Compound  System  Method  Remark  Electron injection barrier at the contact [eV]  Barrier height for hole injection from the contact [eV]
Se in place of As at the interface of Pt(001) on GaAs(001)  1.56×10¹⁴ per cm²  DFT-HSE06  a lone dopant may differ; an idealized interface; the same calculation in r2SCAN failed its lab check on Si and Ge  0.87  0.48